- YAu3Zn2 (P63/mmc): r²SCAN density 12.12 g/cm³, energy above competing phases 10 meV/atom, cohesive energy 3.46 eV/atom, states at Fermi level 0.32 per eV per atom